First-principles data

Task: estimate the r2SCAN+rVV10 result for the reaction Mg(C5H5)2(g) + NH2* → NH(MgC5H5)* + C5H6(g) (exchange with a surface group; the two bonds swap partners) at a surface Ga atom on H-terminated In₀.₂₅Ga₀.₇₅N(0001) apart from the reaction site (H adatoms at 0.75 per surface atom, one of them on an adjacent Ga, 1.11 nm² cell) (remark: one random arrangement of the alloy).
Answer: formed Mg-N bond length in the final state (FS) 2.01 angstrom

Q: What does r2SCAN+rVV10 give for the reaction Mg(C5H5)2(g) → MgC5H5* + C5H5* (dissociative adsorption; MgC5H5 goes to the N atom and C5H5 to the In atom) at two bonded surface atoms (bare In and bare N) on clean InN(10-10) (1.61 nm² cell)?
A: The formed Mg-N bond length in the final state (FS) is 2.08 angstrom and the formed C-In bond length in the final state (FS) is 2.42 angstrom.